Calculated properties

Task: estimate the r2SCAN meta-GGA result for Al-site Fe at an a+c mixed threading dislocation (TMD) in AlN (P6_3mc, hexagonal) (b = 1/3⟨11-23⟩, line direction [0001], slip plane (1-100), lowest-energy core found, one defect every 10.0 Å along the line).
Answer: nearest-neighbor distance of Fe at the dislocation core, charge state -1 1.88 Å, Loewdin partial charge of the iron atom at the dislocation core, for overall defect charge -1 1.20 e, Hirshfeld-projected atomic moment of iron at the dislocation core for defect charge -1 3.26 μB, distance of the lowest-energy site from the dislocation core centre, charge state -1 4.4 Å and excess Voronoi volume, in the undecorated dislocation core, of the lowest-energy site for defect charge -1 6.3 %

Q: What does r2SCAN meta-GGA give for Al-site Fe in the core of the 90° Al-core Shockley partial in AlAs (F-43m, cubic) (Burgers vector 1/6⟨112⟩, line along ⟨110⟩, glide plane (111), core structure: glide set, with the double-period reconstruction, one defect per 16.1 Å of line)?
A: The nearest-neighbour distance of Fe in the bulk, charge state -1 is 2.45 Å, the q_Löwdin(Fe), bulk, defect charge -1 is 0.98 e and the Hirshfeld magnetic moment of Fe in the bulk in charge state -1 is 3.38 μB.